compound & space group & system & method & remark & theoretical energy gap [eV] & experiment \\
\hline
Ge2TiNbO6 & R3 & - & HSE06 & doubtful: a missing or small moment may come from starting with too little spin, or none & 0.00 & - \\
PtS & P42/mmc & +1.5% shear strain between [001] and [100] & MGGAC & - & 1.16 & PtS (tetragonal, B17, P42/mmc): band gap 0.64 eV (polycrystal, thermal gap, p-type) \\